Simulation summary

Task: estimate the PET-OMat-S (machine-learned potential) result for HfNb2MoC4 (space group P2/m).
Answer: incompressibility 280 GPa

Q: What does PET-MAD-S 1.6+D3(BJ) (machine-learned potential) give for LiAgZnSiSe4 (space group I-4)?
A: The incompressibility is 50 GPa.

Task: estimate the DFT (PBEsol) result for Zr3PbO8 (space group C222).
Answer: incompressibility 163 GPa

Task: estimate the rev-vdW-DF2 result for TaGeAs (space group P3212).
Answer: incompressibility 140 GPa

Q: What does PET-OMAD-S+D3(BJ) (machine-learned potential) give for MgGa2Se4 (space group P-42m)?
A: The incompressibility is 45 GPa.

Q: What does PET-MAD-S 1.6 (machine-learned potential) give for TaReMoP3 (space group Cm)?
A: The incompressibility is 209 GPa.

Q: What does DFT (PBEsol) give for K2Li4AsSb (space group Pmm2)?
A: The incompressibility is 19 GPa.

Task: estimate the PET-OMAD-S (machine-learned potential) result for Sr2AuSb (space group Amm2).
Answer: incompressibility 41 GPa

Q: What does hybrid DFT (HSE06) give for WNb2Al (space group P4/mmm)?
A: The incompressibility is 196 GPa.

Q: What does MACE-MPA-0 (machine-learned potential) give for Sr3CaHg2Ge2 (space group P-4m2)?
A: The incompressibility is 33 GPa.

Q: What does PET-OMAD-S (machine-learned potential) give for LaAgGa6 (space group P4/mmm)?
A: The incompressibility is 68 GPa.

Task: estimate the rigid-ion Morse (force field) result for GeZrSnO6 (space group Cm).
Answer: incompressibility 177 GPa

Task: estimate the DFT (PBEsol) result for Nb2Mo5W (space group I4/mmm).
Answer: incompressibility 261 GPa

Q: What does DFT (PBEsol) give for Zr3Co6Al2In (space group Immm)?
A: The incompressibility is 175 GPa.

Q: What does DFT (PBEsol) give for In2ICl (space group C2/m)?
A: The incompressibility is 15 GPa.

Task: estimate the hybrid DFT (HSE06) result for Cu2C (space group Fm-3m).
Answer: incompressibility 180 GPa

Task: estimate the MACE-MPA-0 (machine-learned potential) result for LaCuGe2Si (space group I4mm).
Answer: incompressibility 80 GPa

Task: estimate the MACE-MPA-0 (machine-learned potential) result for CaRhSi (space group P4/nmm).
Answer: incompressibility 76 GPa

Q: What does PET-MAD-S 1.6 (machine-learned potential) give for Mg6SiAl (space group P4/mmm)?
A: The incompressibility is 49 GPa.

Q: What does hybrid DFT (HSE06) give for TaRu2Pt (space group I-4m2)?
A: The incompressibility is 311 GPa.

Task: estimate the DFT (PBEsol) result for Ca2CuSi (space group Amm2).
Answer: incompressibility 47 GPa

Q: What does PET-OMat-S (machine-learned potential) give for NbW3VC5 (space group P3m1)?
A: The incompressibility is 334 GPa.

Task: estimate the MACE-MPA-0 (machine-learned potential) result for CaIrCuZn (space group R3m).
Answer: incompressibility 63 GPa

Q: What does PET-OMAD-S (machine-learned potential) give for YScCSe (space group P-6m2)?
A: The incompressibility is 105 GPa.

Task: estimate the PET-MAD-S 1.6+D3(BJ) (machine-learned potential) result for MgCd4S2Se3 (space group R3m).
Answer: incompressibility 54 GPa

Task: estimate the PET-OMAD-S (machine-learned potential) result for Al2Te4Se (space group I4/m).
Answer: incompressibility 24 GPa

Task: estimate the DFT (PBEsol) result for Al2S3 (space group Imm2).
Answer: incompressibility 33 GPa

Task: estimate the hybrid DFT (HSE06) result for SrTaIr (space group P4/nmm).
Answer: incompressibility 54 GPa

Task: estimate the PET-OMAD-S (machine-learned potential) result for Al5AsSb4 (space group I-4m2).
Answer: incompressibility 54 GPa

Task: estimate the PET-OMAD-S (machine-learned potential) result for RuRh3 (space group Pmmm).
Answer: incompressibility 288 GPa

Q: What does PET-OMat-S (machine-learned potential) give for CdGaAsSe (space group R3m)?
A: The incompressibility is 49 GPa.

Q: What does DFT (PBEsol) give for Sr2Bi2O7 (space group Imma)?
A: The incompressibility is 113 GPa.